DFT results

C5H5Cl3Ti (space group P21/m) by HSE06+D3(BJ) (remark: doubtful) → mean electron effective mass 3.74 electron masses